Simulation summary

F4̄3m ZnSe (110) grown on P4̄m2 Si₃Ge (112) [diamond structure (110)] | r2SCAN+rVV10 (remark: not checked against measurements) | valence offset (film less substrate): -1.10 eV | conduction offset (film less substrate): 0.22 eV